{"formula": "WS2", "case": "sheet, +1% biaxial strain in its plane", "xc": "DFT-HSE06", "ionization energy [eV]": 6.25}
{"formula": "GeSe", "case": "freestanding sheet", "xc": "DFT-PBE", "ionization energy [eV]": 4.48}